Simulation summary

1. wurtzite ZnO (space group #186), (N(O)–N(O)) defect complex, charge +1, spin 1/2, about C1 symmetry, nucleus: Zn with 3 O at 1.95 to 2.00 Å and 1 Zn at 2.57 Å, 5.25 Å from the atom with the most spin: HSE06 hybrid DFT (remark: this charge is never the stable one) C_Q(⁶⁷Zn) 12.5 MHz, η 0.62, site spin magnetisation (Voronoi-cell integration) 0.021 electrons, PAW-sphere s spin population of the atom 0.007 electrons, PAW-sphere p spin population of the atom 0.005 electrons
2. gaseous Rh(C5Me5)(CO), name: carbonyl(pentamethylcyclopentadienyl)rhodium: binary-encounter-Bethe (BEB) theory on Hartree-Fock orbitals with an ωB97M-V threshold (remark: not checked against measurements; Hartree-Fock's electronic state may differ from DFT's; a ground state's spin is unsure) total ionization cross section at an incident electron energy of 8 eV 0.603 Å², total ionization cross section at an incident electron energy of 10 eV 1.43 Å², total ionization cross section at an incident electron energy of 12 eV 2.68 Å², total ionization cross section at an incident electron energy of 15 eV 5.11 Å², total ionization cross section at an incident electron energy of 20 eV 11.5 Å², total ionization cross section at an incident electron energy of 30 eV 21.3 Å²
3. gaseous Rh(C2H4)2⁺, singlet, cation of: bis(ethylene)rhodium: B2GP-PLYP-D3(BJ)//ωB97X-D3(BJ) (remark: a ground state's spin is unsure) relative electronic energy of the triplet (singlet = 0) 0.29 eV
4. gaseous SbF2Br⁺, doublet, cation of: bromodifluoroantimony: ωB97X-D3(BJ) ZPE 0.124 eV
5. gaseous Ti(OtBu), name: (tert-butoxo)titanium: ωB97X-D3(BJ) (remark: a ground state's spin is unsure) ZPE 3.426 eV
6. the aqueous reaction HCl + Si(OH)3(OHf(OH)3) → Si(OH)4 + HfCl(OH)3, undissociated molecules at 1 mol/L in pure water, no explicit solvent: DLPNO-CCSD(T)/CBS//B3LYP-D4 plus ωB97M-V/SMD solvation (remark: checked against only a few measurements) reaction Gibbs energy Δ_rG at 25 °C -24.2 kJ mol⁻¹
7. bare Pt(111), reaction MoO2Cl2 → MoO2Cl* + Cl* at a full inhibitor layer of 3-hexyne (bound by hexyne → C6H9* + ½ H2; 3.0 per nm²), 1.67 nm² cell, gas at 10 Pa: transition-state theory on rev-vdW-DF2//r2SCAN+rVV10 (remark: not checked against measurements; an unconfirmed saddle; the product can fall back, so it assumes a further step that takes 1 s; with estimated vibrations) log10(net TOF / s⁻¹) at 250 °C, without competing reactions -26.0, log10(net TOF / s⁻¹) at 400 °C, without competing reactions -23.1, log10(net TOF / s⁻¹) at 550 °C, without competing reactions -21.2
8. bare Rh(111) slab, Cl atom (bonded to 3 Rh of the surface) of reacted AlCl3 (split into AlCl2 (on Rh) and Cl (on Rh)), surface coverage 1.01 nm⁻²: r2SCAN ΔSCF on r2SCAN+rVV10 geometries (remark: not checked against measurements; other products may be lower) ΔBE(Cl 2p3/2) vs. Cl bonded to Al in AlCl3(g) (adsorbate-free surface work function Φ added) -2.56 eV, initial-state Cl 2p3/2 chemical shift referenced to Al-bonded Cl in the free AlCl3 molecule, after adding the surface's pre-adsorption work function 1.20 eV, core-hole screening part of the Cl 2p3/2 CLS relative to Cl bonded to Al in an isolated AlCl3 molecule, with the pre-adsorption surface work function added to the binding energy -3.76 eV
9. 3C-SiC, (Vac(C)–Vac(C)) defect complex, ground-state configuration in each charge state: HSE06 hybrid DFT (remark: not checked against measurements) formation energy change ΔE_form at the VBM for defect charge +1 and a -1.5% hydrostatic change in cell volume -79 meV, formation energy change ΔE_form at the VBM for defect charge +1 and a +1.5% hydrostatic change in cell volume 58 meV, formation energy shift for q = +1 at E_F = E_V under -2% in-plane biaxial strain on (001), energetically preferred orientation -193 meV, formation energy shift for q = +1 at E_F = E_V under +2% in-plane biaxial strain on (001), energetically preferred orientation 146 meV, E_form(ε = -1%) − E_form(ε = 0), uniaxial σ ∥ [110], q = +1, E_F = E_V, lowest-energy orientation -131 meV, E_form(ε = +1%) − E_form(ε = 0), uniaxial σ ∥ [110], q = +1, E_F = E_V, lowest-energy orientation -64 meV
10. Pca2₁ Hf0.5Zr0.5O2 with 6.25% Ti on the cation sites, coherently strained (111) film, +2% biaxial, disorder represented by one Hf15Zr15Ti2O64 quasirandom cell, single ferroelectric domain, 1-axis long, 3-axis parallel to the fluorite-referenced polarization: r2SCAN meta-GGA (remark: not checked against measurements) e33 -2.07 C/m², e31 -4.22 C/m², e32 -2.42 C/m², e15 -0.81 C/m², e24 0.58 C/m²
11. clean silicon (001) surface with a 2×1 reconstruction, reaction Si2H6(g) → Si2H5* + H* (dissociative adsorption; Si2H5 goes to the Ge atom and H to the Si atom) at neighbouring atoms of two dimers in one row (bare Si and bare Ge), 2.36 nm² supercell: r2SCAN+rVV10 (remark: a state with two lone dangling bonds may have a lower, spin-polarized form) bond distance of the new Si-Ge bond in the product state 2.38 Å, bond distance of the new H-Si bond in the product state 1.49 Å
12. clean Si(001)-2×1, strained by +3.0% in its plane, reaction Sb (second layer) + Si (top layer) → Sb (top layer) + Si (second layer) (direct exchange between the top two layers; the two bonded atoms swap places directly, with no adatom or vacancy to help), 2.51 nm² cell: RPBE//r2SCAN+rVV10 (remark: not checked against measurements; a bare dimer is flat rather than buckled in some state; its electronic state is in doubt; on this stretched face a flat dimer may be lower) reaction energy (negative = exothermic) -0.81 eV